Simulation summary

| Formula | Space group | Theory | Remark | Result | measured |
|---|---|---|---|---|---|
| tungsten oxytetrachloride | I4, no. 79 | r²SCAN+rVV10 | the highest polar mode's | TO phonon frequency at Γ 820 cm-1 | - |
| ilmenite-type nickel titanate | - | B3LYP | the highest polar mode's | TO phonon frequency at Γ 687 cm-1 | - |
| rock-salt europium telluride | - | DFT (r2SCAN) | - | TO phonon frequency at Γ 110 cm-1 | zone-centre TO phonon = 102.3 cm⁻¹ (IR measurements) |
| B1 sodium chloride | - | r²SCAN+D4 | - | TO phonon frequency at Γ 178 cm-1 | zone-centre TO phonon = 165 cm⁻¹ (rock salt) |
| NdVO4 | I41/amd | DFT (r2SCAN) | the highest polar mode's | TO phonon frequency at Γ 812 cm-1 | - |
| C12A7 | I-4, no. 82 | r²SCAN+rVV10 | the highest polar mode's | TO phonon frequency at Γ 939 cm-1 | - |
| olivine lithium nickel phosphate | - | RPBE | the highest polar mode's | TO phonon frequency at Γ 1055 cm-1 | - |
| K2NiF4-type strontium orthotitanate | - | PBE0 | the highest polar mode's | TO phonon frequency at Γ 545 cm-1 | - |
| Mn3O4 | I41/amd | BLYP | the highest polar mode's | TO phonon frequency at Γ 549 cm-1 | - |
| galena (PbS) | Fm-3m | PBE+D3 | - | TO phonon frequency at Γ 73.2 cm-1 | zone-centre TO phonon = 65 cm⁻¹ (cubic) |
| frankdicksonite (barium fluoride) | - | revPBE | - | TO phonon frequency at Γ 146 cm-1 | zone-centre TO phonon = 184 cm⁻¹ (infrared absorption) |
| diamond-cubic Ge | Fd-3m | AM05 | - | TO phonon frequency at Γ 286 cm-1; zone-center LO phonon frequency 286 cm-1 | zone-centre TO phonon = 9.02 THz, or 301 cm⁻¹ (diamond), zone-centre LO phonon = 38 meV (n-type and p-type, same value, electron tunneling spectroscopy) |
| potassium lead chloride | P2_1/c, no. 14 | revPBE | the highest polar mode's | TO phonon frequency at Γ 204 cm-1 | - |
| rock-salt potassium chloride | Fm-3m, no. 225 | HSE06+D3 | - | TO phonon frequency at Γ 155 cm-1 | zone-centre TO phonon = 141 cm⁻¹ |
| gadolinium orthoferrite perovskite | - | HSE06+D3 | the highest polar mode's | TO phonon frequency at Γ 562 cm-1 | - |
| 1T-ZrS2 | P-3m1 | r²SCAN+rVV10 | the highest polar mode's | TO phonon frequency at Γ 328 cm-1 | - |
| B1 potassium fluoride | - | r²SCAN+D4 | - | TO phonon frequency at Γ 197 cm-1 | zone-centre TO phonon = 190 cm⁻¹ (cubic) |
| sodium iodide | Fm-3m, no. 225 | AM05 | - | TO phonon frequency at Γ 103 cm-1 | zone-centre TO phonon = 117 cm⁻¹ (infrared reflectivity oscillator fit) |
| diamond cubic Si | Fd-3m | revPBE+D3 | D3 may have made this false | TO phonon frequency at Γ 527 cm-1; zone-center LO phonon frequency 527 cm-1 | zone-centre TO phonon = 520 cm⁻¹ (diamond, degenerate with LO, Raman), zone-centre LO phonon = 63 meV (300 K) |
| α-KHF2 | I4/mcm | r²SCANh | the highest polar mode's | TO phonon frequency at Γ 1357 cm-1 | - |
| eskolaite (chromia) | - | revPBE | the highest polar mode's | TO phonon frequency at Γ 567 cm-1 | - |
| carbon | Fd-3m, no. 227 | optB86b-vdW | - | TO phonon frequency at Γ 1295 cm-1; zone-center LO phonon frequency 1295 cm-1 | zone-centre TO phonon = 1332 cm⁻¹ (diamond, first-order Raman shift), zone-centre LO phonon = 1332 cm⁻¹ (diamond) |
| zinc-blende gallium arsenide | - | DFT (PBEsol) | - | TO phonon frequency at Γ 263 cm-1 | zone-centre TO phonon = 269 cm⁻¹ (300 K, Raman) |
| wolframite nickel tungstate | - | DFT (PBEsol) | the highest polar mode's | TO phonon frequency at Γ 808 cm-1 | - |
| zinc-blende ZnSe | F-43m | r²SCAN+rVV10 | - | TO phonon frequency at Γ 209 cm-1 | zone-centre TO phonon = 206 cm⁻¹ (zincblende, 300 K) |
| perovskite potassium copper fluoride | I4/mcm, no. 140 | r²SCAN+U | the highest polar mode's | TO phonon frequency at Γ 496 cm-1 | - |
| CsCl-type thallium bromide | Pm-3m, no. 221 | BEEF-vdW | - | TO phonon frequency at Γ 24.1 cm-1 | zone-centre TO phonon = 43 cm⁻¹ (table mostly at 300 K) |
| lithium fluoride | Fm-3m, no. 225 | hybrid DFT (HSE06) | - | TO phonon frequency at Γ 287 cm-1 | zone-centre TO phonon = 307 cm⁻¹ (cubic) |
| zinc-blende InAs | F-43m | r²SCAN+D3 | - | TO phonon frequency at Γ 214 cm-1 | zone-centre TO phonon = 217 cm⁻¹ (300 K) |
| β-triniobium octabromide | - | DFT (r2SCAN) | the highest polar mode's | TO phonon frequency at Γ 298 cm-1 | - |
| silver tungstate | Pnn2, no. 34 | B3LYP | the highest polar mode's | TO phonon frequency at Γ 893 cm-1 | - |
| K2SO4 | Pnma | revPBE | the highest polar mode's | TO phonon frequency at Γ 1080 cm-1 | - |